Within PET-OMAD-S (machine-learned potential), Na2HCl [P4/mmm] is found to have a modulus of rigidity (Hill average) of 15.54 GPa, a polycrystalline Young's modulus (Hill) of 38.36 GPa, a C11 of 45.43 GPa, a C12 of 17.60 GPa, a C13 of 9.71 GPa and a C33 of 51.19 GPa.